Calculated properties

β-Si3N4(0001) slab covered with 6.0 F/nm² and 6.0 NH/nm², etch step (*N)SiF3 + HF(g) → *NH + SiF4(g) (HF breaking the last Si-N back bond; once the site has reacted with 2 HF), computational cell spanning 1.50 nm² in the surface plane
functional: transition-state theory on HSE06-D3(BJ)//r²SCAN+rVV10
remark: r2SCAN+rVV10 missed its lab check on barriers
log10 of the rate of crossing the barrier in s⁻¹ (from the gas at 1 Torr, per free site, 25 °C): -13.3
log10 of the rate of crossing the barrier in s⁻¹ (from the gas at 1 Torr, per free site, 250 °C): -6.6
log10 of the rate of crossing the barrier in s⁻¹ (from the gas at 1 Torr, per free site, 600 °C): -3.0
log10 of the rate constant of crossing the barrier in s⁻¹ (from the adsorbed state, 25 °C): -8.2
log10 of the rate constant of crossing the barrier in s⁻¹ (from the adsorbed state, 250 °C): 0.1
log10 of the rate constant of crossing the barrier in s⁻¹ (from the adsorbed state, 600 °C): 4.6

hydroxylated α-Al2O3(0001) slab carrying 15.3 bridging OH groups per square nanometre, reaction O-SiHCl2* + H2O → O-SiHCl(OH)* + HCl (co-reactant's ligand exchange; following O-H* + SiHCl3 → O-SiHCl2* + HCl; the grafted Si is bonded to one O of the surface), calculated in a cell of 1.37 square nanometers
functional: transition-state theory on rev-vdW-DF2//r²SCAN+rVV10
remark: r2SCAN+rVV10 missed its lab check on barriers
log10 of the rate of crossing the barrier in s⁻¹ (from the gas at 1 Torr, per free site, 100 °C): 2.7
log10 of the rate of crossing the barrier in s⁻¹ (from the gas at 1 Torr, per free site, 200 °C): 2.4
log10 of the rate of crossing the barrier in s⁻¹ (from the gas at 1 Torr, per free site, 300 °C): 2.3
log10 of the rate of crossing the barrier in s⁻¹ (from the gas at 1 Torr, per free site, 400 °C): 2.3
log10 of the rate constant of crossing the barrier in s⁻¹ (from the adsorbed state, 100 °C): 5.0
log10 of the rate constant of crossing the barrier in s⁻¹ (from the adsorbed state, 200 °C): 6.5

uncovered TiN(100) surface, reaction N2H4 → NHNH2* + H* (dissociative adsorption), cell cross-section 1.16 nm² parallel to the surface
functional: transition-state theory on rev-vdW-DF2//r²SCAN+rVV10
remark: r2SCAN+rVV10 missed its lab check on barriers; its electronic state is in doubt
log10 of the rate of crossing the barrier in s⁻¹ (from the gas at 1 Torr, per free site, 300 °C): 4.6
log10 of the rate of crossing the barrier in s⁻¹ (from the gas at 1 Torr, per free site, 400 °C): 4.1
log10 of the rate constant of crossing the barrier in s⁻¹ (from the adsorbed state, 100 °C): 4.7
log10 of the rate constant of crossing the barrier in s⁻¹ (from the adsorbed state, 200 °C): 6.4
log10 of the rate constant of crossing the barrier in s⁻¹ (from the adsorbed state, 300 °C): 7.4
log10 of the rate constant of crossing the barrier in s⁻¹ (from the adsorbed state, 400 °C): 8.2

α-SiO2(10-10) quartz with 7.6 vicinal Si–OH per nm², reaction O-H* + InMe3 → O-InMe2* + CH4 (first ligand exchange), cell cross-section 1.31 nm² parallel to the surface
functional: transition-state theory on r²SCAN+rVV10
remark: this method missed its lab check on barriers
log10 of the rate of crossing the barrier in s⁻¹ (from the gas at 1 Torr, per free site, 200 °C): 4.4
log10 of the rate of crossing the barrier in s⁻¹ (from the gas at 1 Torr, per free site, 300 °C): 3.5
log10 of the rate of crossing the barrier in s⁻¹ (from the gas at 1 Torr, per free site, 400 °C): 3.0
log10 of the rate constant of crossing the barrier in s⁻¹ (from the adsorbed state, 100 °C): 8.6
log10 of the rate constant of crossing the barrier in s⁻¹ (from the adsorbed state, 200 °C): 9.4
log10 of the rate constant of crossing the barrier in s⁻¹ (from the adsorbed state, 300 °C): 9.9